ordered CdSe$_{0.2}$Te$_{0.8}$ (I$\bar{4}$m2) was studied in Stillinger-Weber (force field), where its lowest q = 0 optical phonon frequency ν$_{opt}$ (minus sign if imaginary) equals 41.68 cm⁻¹.
Within EAM (force field), Pd$_3$Co$_7$ (C2/m) is found to have a G$_H$ of 58.33 GPa, a VRH Young's modulus of 157.8 GPa, a Voigt-Reuss-Hill Poisson ratio ν$_{VRH}$ of 0.352, a longitudinal wave speed c$_L$ in a polycrystal of 5.124 km/s, a polycrystalline shear wave velocity of 2.446 km/s and a θ$_D$ from elastic constants of 353.2 K.
Within PET-OMat-S (machine-learned potential), RbPbTe2 (I4/mcm) is found to have a cell volume per atom of 39.5 Å³ per atom.
Within r2SCAN meta-GGA, MnGe2O5 (P-1) (on the lattice of HgGe2O5) (remark: doubtful) is found to have a hole conductivity effective mass (directional harmonic mean) of 6.586 m0.
La2YIn3Te6 (C2/m) was studied in DFT (PBEsol), where its bulk modulus K equals 32 GPa.
Within OFR2, Ag$_8$Pb (I4/mmm) (remark: doubtful: it includes the strain energy of another functional's geometry) is found to have a formation energy of 0.04 eV atom⁻¹.
TiSn$_2$O$_6$ (P$\bar{3}$1m) (33% unlike-species pairs, P$\bar{3}$1m ordering) was studied in MS0 (remark: doubtful: it includes the strain energy of another functional's geometry), where its configurational energy relative to the ordered P$\bar{3}$1m structure containing 67% unlike pairs equals -60.96 meV atom⁻¹.
L21 MnRu$_2$Sb was studied in r2SCAN meta-GGA, where its formation energy equals -0.24 eV atom⁻¹.